Computed values

## trigonal Cu3CsO2(0001) surface (No. 164)
r²SCAN results
remark: may be polar
specific surface energy: 0.7 J/m^2

## Ti4BN2 (Cmcm), (131) surface
r²SCAN results
specific surface energy: 2.4 J/m^2

## orthorhombic UBa2N3(010) surface (No. 67)
r²SCAN results
specific surface energy: 0.5 J/m^2

## CrFe2As6 (P2/m), (001) surface
r²SCAN results
specific surface energy: 1.1 J/m^2

## Pt2Se3 (R-3m), (0001) surface
r²SCAN results
specific surface energy: 0.0 J/m^2

## orthorhombic InCd6Sr2(001) surface (No. 63)
r²SCAN results
specific surface energy: 0.6 J/m^2

## orthorhombic Al3Sc7(100) surface (No. 71)
GGA-PBEsol results
specific surface energy: 1.4 J/m^2

## orthorhombic C6O3N6(120) surface (No. 19)
r²SCAN+rVV10 results
specific surface energy: 0.1 J/m^2

## rhombohedral WCa3O6(21-34) surface (No. 148)
r²SCAN+rVV10 results
specific surface energy: 1.2 J/m^2

## monoclinic SnMg3SrN4(10-1) surface (No. 8)
r²SCAN results
remark: may be polar
specific surface energy: 1.5 J/m^2

## orthorhombic Sn3InY2(131) surface (No. 65)
r²SCAN results
specific surface energy: 0.8 J/m^2

## monoclinic SnGe2O6(11-1) surface (No. 15)
r²SCAN+rVV10 results
specific surface energy: 1.1 J/m^2